First-principles data

* SrZrSi2O7 in C2: SevenNet-l3i5 (machine-learned potential) incompressibility 131 GPa